Task: estimate the r2SCAN result for a thin film exposing the (101) face of intermetallic CaY<sub>4</sub>Pt<sub>5</sub> (approximately 10 Å thick, {510} in cubic notation, with palladium replacing the outermost platinum).
Answer: work function 3.60 eV

Task: estimate the HSE06 result for the (101) facet of Ti<sub>4</sub>NbGe<sub>3</sub> (titanium niobium germanide) (I4/mcm, No. 140) (4.5 Å thick layer).
Answer: work function 3.91 eV

Task: estimate the r2SCAN result for the (11-20) trigonal Nb3WCN3 surface (P3m1) (7.3 Å film).
Answer: work function 4.23 eV

Task: estimate the r2SCAN result for the (10-10) facet of intermetallic La<sub>6</sub>GaSn<sub>2</sub> (P-62m, No. 189) (7.1 Å thick layer).
Answer: work function 2.72 eV

Q: What does r2SCAN give for the (110) facet of intermetallic Fe<sub>3</sub>Co<sub>2</sub>Ni (P4mm, No. 99) (3.5 Å thick layer)?
A: The work function is 4.52 eV.

Task: estimate the HSE06 result for the (100) surface of HfRuSi (Pnma) (9.5 Å film).
Answer: work function 4.78 eV

Q: What does GAM give for the (110) surface of MgTiAuAg (F-43m) (6.8 Å film)?
A: The work function is 3.93 eV.

Task: estimate the BLYP result for the (0001) facet of intermetallic MoPd<sub>2</sub> (R-3m, No. 166) (20.2 Å thick layer).
Answer: work function 3.91 eV

Q: What does PBEsol give for the (100) facet of intermetallic Co<sub>2</sub>Pd<sub>2</sub>Ni<sub>5</sub> (C2/m, No. 12) (20.5 Å thick layer)?
A: The work function is 4.55 eV.

Task: estimate the vdW-DF result for the (110) surface of Ir3Rh2 (I4/mmm) (7.6 Å film).
Answer: work function 5.22 eV

Task: estimate the LDA result for the (110) facet of MgRuRhSi (magnesium ruthenium rhodium silicide) (F-43m, No. 216) (12.6 Å thick layer).
Answer: work function 4.64 eV

Task: estimate the PBEsol result for the (11-20) facet of intermetallic MgScPd<sub>4</sub>Sn<sub>2</sub> (R-3m, No. 166) (9.1 Å thick layer).
Answer: work function 4.14 eV

Q: What does LDA give for the (101) facet of Ta<sub>4</sub>NiP (tantalum nickel phosphide) (P4/mcc, No. 124) (5.7 Å thick layer)?
A: The work function is 3.94 eV.

Task: estimate the r2SCAN result for the (100) surface of YCo2P2 (P4/nmm) (7.7 Å film).
Answer: work function 4.09 eV

Q: What does PBEsol give for a (10-10) film of Ca2Ag (about 7 Å thick, with Sr for the outermost Ca)?
A: The work function is 2.54 eV.

Q: What does PBEsol give for the (11-20) facet of ordered Hf<sub>0.25</sub>Zr<sub>0.75</sub>Sb<sub>0.5</sub>P<sub>0.5</sub> (P3m1, No. 156) (3.8 Å thick layer)?
A: The work function is 4.62 eV.

Task: estimate the HSE06 result for the (100) surface of La4RuIr (Cmmm) (14.1 Å film).
Answer: work function 2.62 eV

Task: estimate the r2SCAN+D3(BJ)-ATM result for the (001) facet of intermetallic Ta<sub>10</sub>W (C2/m, No. 12) (6.2 Å thick layer).
Answer: work function 3.78 eV

Task: estimate the PBEsol result for the (010) facet of Ta<sub>2</sub>NbAsP<sub>2</sub> (Amm2, No. 38) (5.0 Å thick layer).
Answer: work function 4.41 eV

Task: estimate the r2SCAN result for a thin film exposing the (110) face of FeSi<sub>2</sub> (iron silicide) (around 8 angstroms thick, outermost iron swapped out for manganese) (remark: doubtful).
Answer: work function 4.34 eV

Task: estimate the vdW-DF3-opt1 result for the (11-20) facet of TiSi<sub>2</sub>C<sub>3</sub> (P3m1, No. 156) (4.7 Å thick layer).
Answer: work function 4.66 eV

Q: What does rev-vdW-DF2 give for a (110) film of TiIrO4 (about 9 Å thick ({100} on the underlying tetragonal axes), with S for the outermost O)?
A: The work function is 6.12 eV.

Q: What does r2SCAN give for the (110) facet of LaRhP (lanthanum rhodium phosphide) (I4<sub>1</sub>md, No. 109) (4.3 Å thick layer)?
A: The work function is 2.88 eV.

Q: What does PBEsol give for the (001) facet of VB (vanadium boride) (Pnma, No. 62) (4.3 Å thick layer)?
A: The work function is 4.27 eV.